Computed values

[LAK on r2SCAN geometries] non-crystalline InGaZnO4, Zn atom (bonded to 4 O; 3.68 Å from the defect) at interstitial H (charge -1; as a hydroxyl; nearest metals Zn at 2.2 Å, Ga at 2.4 Å, Ga at 2.6 Å, In at 2.7 Å and Ga at 3.1 Å) (remark: such values missed their lab check; a learned potential made the glass; the structure isn't a minimum in HSE06; metals trap two of the electrons, and in HSE06 such forms are almost never as stable as charge +1; includes a lasting rearrangement of the glass): ⁶⁷Zn quadrupole coupling C_Q (eQV_zz/h) = -12.8 MHz
[rev-vdW-DF2] bare Ir(111), ordered monolayer of the thiol C4H10S (R-SH → RS* + ½ H2, R = butyl), 4.49 molecules per nm², 2 per cell (remark: not checked against measurements): work function of the surface without the monolayer = 5.79 eV
[r²SCAN] wurtzite AlN with Er on 8.33% of the cation sites, stress-free, one quasi-random Al44Er4N48 cell (remark: the same calculation in r2SCAN+rVV10 missed its lab check): high-frequency dielectric constant perpendicular to the c axis = 4.43, high-frequency dielectric constant parallel to the c axis = 4.61
[r²SCAN] amorphous Ga2O3, O atom (neighbours Ga at 1.86 Å (which has 4 O), Ga at 1.87 Å (3 O), Ga at 1.91 Å (4 O); 3.36 Å from the defect) at an O vacancy holding one H (charge 0; as H on metal; the missing O was bonded to 3 Ga; nearest metals Ga at 1.7 Å, Ga at 2.0 Å, Ga at 2.2 Å, Ga at 3.0 Å and Ga at 3.4 Å) (remark: a learned potential made the glass; this form is never the stable one in HSE06): s-projected atomic spin population (PAW sphere) = 0.008 electrons, p-electron spin moment of the atom within its PAW sphere = 0.060 electrons
[RPBE//rev-vdW-DF2] CH3C(CH2)O(ads) → CH3CO(ads) + CH2(ads) on Mo(110) (remark: not checked against measurements): ΔE of reaction with adsorbates at infinite separation = -0.16 eV
[HSE06 ΔSCF on r2SCAN geometries] amorphous In-Zn mixed oxide with a molar In-to-Zn ratio of 1:3, O atom (neighbours In at 2.13 Å (which has 6 O), In at 2.15 Å (6 O), In at 2.16 Å (6 O), Zn at 2.28 Å (3 O); 3.62 Å from the defect) at an O vacancy (charge 0; the missing O was bonded to 1 In and 3 Zn; nearest metals Zn at 1.7 Å, Zn at 1.9 Å, In at 2.2 Å, Zn at 2.4 Å and Zn at 3.1 Å) (remark: not checked against measurements; a learned potential made the glass; it may ionize in a larger cell): O 1s BE shift vs. mean O BE of the defect-free film = -0.38 eV
[HISS] monoclinic HfO2 in P21/c, vacancy of Hf, net spin 1 μB at charge -1 and 0 μB at charge -2, in a metastable form at charge -1 (remark: one charge is never the lowest (negative U); the host also self-traps holes; from an extrapolated curve; such barriers missed their lab check, and real ones can be far lower): classical activation energy for hole capture at charge -2, from the CC diagram = 0.15 eV
[PBEsol on HSE06 geometries] alpha-quartz O2Si in #154, P_{O} defect, charge 0, spin 1/2, about C1 symmetry, nucleus: P with 2 Si at 2.16 to 2.17 Å, part of the defect and with the most spin: net spin within the atom's Voronoi cell = 0.753 electrons
[PBE0-D3(BJ)//ωB97X-D3(BJ)] gaseous WF5(OiPr), name: pentafluoro(isopropoxo)tungsten (remark: not checked against measurements): vertical ionisation energy (VIE) = 11.73 eV, electron affinity at the fixed neutral geometry = 1.75 eV, AEA = 2.26 eV, first VDE of the corresponding monoanion = 2.90 eV
[r²SCAN] amorphous indium gallium zinc oxide with an atomic ratio of In:Ga:Zn = 1:3:2, O atom (bonded to 1 In, 1 Ga and 1 Zn; to 1 In, 1 Ga and 2 Zn without the defect; 2.56 Å from the defect) at an O vacancy (charge 0; the missing O was bonded to 2 In, 1 Ga and 1 Zn; nearest metals In at 1.8 Å, In at 1.9 Å, Ga at 2.2 Å, Zn at 2.5 Å and Ga at 3.6 Å) (remark: such values missed their lab check; a learned potential made the glass): NQCC C_Q for ¹⁷O = 3.43 MHz, asymmetry parameter η of the electric field gradient tensor = 0.72
[transition-state theory on rev-vdW-DF2//r2SCAN+rVV10] bare Ru(0001), trimethylaluminium adsorbed on a full inhibitor layer of (dimethylamino)trimethylsilane (bound by SiMe3(NMe2) → SiC5H14N* + ½ H2; 1.9 per nm²), 1.57 nm² cell (remark: not checked against measurements; the inhibitors move aside, over an unknown barrier; with estimated vibrations): Arrhenius activation energy of molecular desorption at 250 °C = 0.64 eV, log10 of the rate coefficient for molecular desorption in s⁻¹ at 150 °C = 10.9, log10 of the rate coefficient for molecular desorption in s⁻¹ at 250 °C = 12.3
[rev-vdW-DF2] unfunctionalized Cu2O(111), ordered monolayer of the thiol C11H24S (R-SH → RS* + H*, R = undecyl, H* on a surface anion), 4.84 molecules/nm², 3 per cell (remark: not checked against measurements; a non-stoichiometric surface may be more stable; the molecules pull a cation off the surface, and may etch it): average reaction energy per adsorbate (uncoated surface and gas as reference, negative = favourable) = -2.52 eV, grafting energy per unit area from the vapour onto the ungrafted surface (negative = favourable) = -12.2 eV/nm²
[r2SCAN-D4//ωB97X-D3(BJ)] gas-phase dissociation Mg(tBu)Cl → Mg(tBu) + Cl (remark: not checked against measurements): bond dissociation energy (BDE) at 0 K = 4.72 eV
[r2SCAN+rVV10] amorphous Al2O3 surface at a coverage of 7.2 F atoms per nm², surface O atom (bonded to 3 Al; 2.4 Å below the adsorbate-free surface's top heavy atom) beside reacted AlMe3 (split into C2H6Al (on F) and CH3 (on Al)), surface coverage 0.90 nm⁻² (remark: one small patch, and a learned potential made the glass; the surface is metastable, as it has a lower form; other products may be lower): min. O-Al bond distance = 1.74 Å, d_max(O–Al) = 2.00 Å
[HSE06-D3//r2SCAN+rVV10] H2S adsorbed on a bare MgO(100) slab, not dissociated, surface concentration 0.71E14 cm-2 (remark: not checked against measurements; at best metastable, as a reacted form is lower in r2SCAN+rVV10): adsorbate binding energy Eb (more negative = stronger binding) = -0.49 eV
[DFT-LDA] h-BN-like ZnO with 50% Mg substitution on the cation sublattice, layers constrained to be planar, Zn24Mg24O48 SQS supercell, one configuration, coherent with wurtzite (0001) at +1% biaxial strain (remark: not checked against measurements): lattice parameter a = 3.247 Å, lattice constant c = 4.496 Å
[r²SCAN] Al3N4Y in #8, W_{Y} defect, alloy with ordered site occupancies: W–N nearest-neighbour bond length for charge 0 = 1.95 Å, displacement of W from the lattice site in charge state 0 = 0.25 Å
[RPBE//rev-vdW-DF2] splitting of surface-bound BHOCH(CH2N(CH3)2)(CH3) into surface-bound BOCH(CH2N(CH3)2)(CH3) and one hydrogen adatom on the (111) face of copper: energy barrier for the surface reaction from the adsorbed initial state = 0.38 eV
[r2SCAN+rVV10] clean (110) facet of W, reaction SiH2I2 → SiH2I* + I* at a full inhibitor layer of aniline (bound by aniline → C6H6N* + ½ H2; 2.0 per nm²), 1.48 nm² of surface per supercell (remark: not checked against measurements): energy change of reaction from isolated reactants to adsorbed products = -3.53 eV
[r2SCAN + T-matrix and Boltzmann transport] 3C-SiC in F-43m, Hf on C's site, charge +2, Hf relaxed off the site, like an interstitial beside a vacancy, no free-carrier scattering, 1e20 defects/cm³ (remark: this method missed its lab check on dopants that give free carriers; may not be converged in the phonon mesh): κ_lat at 300 K with the defects modeled as pure mass disorder = 170 W/mK
[CCSD(T)//ωB97X-D3(BJ)] gas-phase electron-impact dissociative ionization e + CFBr2I → CFBrI⁺ + Br + 2e: thermochemical reaction threshold ΔE(0 K) = 10.28 eV
[r²SCAN] Si dangling bond with two Si and one O back bonds near the interface of Si(001) with a HfO2/SiO2 stack, 0.5 Å into the Si from interface 4, the lower (001) face of Si against SiO2, total charge 0, reaction: among the atoms of Si-H + HF, a step that breaks Si-H, O-H and Hf-F and forms Si-F, Hf-H and H-H (remark: one path at one site in one model; a more direct path may be much lower; not checked against measurements): barrier height for the reverse reaction = 2.63 eV
[scalar-relativistic r2SCAN] nitrogen–antimony neutral-atom pair in isolation, lowest of the calculated electronic states: ε_HOMO(R = 0.15 Å) = -3.74 eV, ε_HOMO(R = 0.2 Å) = -5.98 eV, ε_HOMO(R = 0.25 Å) = -5.66 eV, ε_HOMO(R = 0.3 Å) = -5.38 eV, ε_HOMO(R = 0.35 Å) = -4.63 eV, ε_HOMO(R = 0.4 Å) = -2.98 eV
[r2SCAN+rVV10] glassy TiO2, reaction Ti-O + H2O → Ti-OH + H-O of one molecule with one Ti-O bond, single representative site, initially r(Ti–O) = 2.02 Å, 6 O on the attacked Ti, 3 Ti on the leaving O, angles to the bond 101°/138°, transition state (remark: a learned potential made the glass; other bonds change too; the attacked bond doesn't fully break; a higher saddle may lie on the way): Ti···O separation of the attacked centre and the leaving atom = 2.66 Å, Ti···O separation of the attacked centre and the guest molecule's O = 2.60 Å, O(molecule)–H(transferred) distance = 1.07 Å, distance of the transferred hydrogen atom from the leaving oxygen atom = 1.42 Å